With r²SCAN, we obtain for ScNaSe$_2$ (Fd-3m, #227) a first-step mass loss due to Se release of 17.5 %.

With r2SCAN+rVV10, we obtain for Al$_3$BiYSe$_5$ (P-31m, #162) a first-step mass loss due to Se release of 35.7 %.

Calculations on BiCuP2Se6 (P-31c) with r2SCAN+rVV10 yield a first-step mass loss due to Se release of 4.9 %.

Calculations on KCuSe (P63/mmc) with r2SCAN+rVV10 yield a first-step mass loss due to Se release of 21.7 %.

Calculations on ZnTlLiSe$_2$ (P3m1, #156) with r²SCAN yield a first-step mass loss due to Se release of 9.1 %.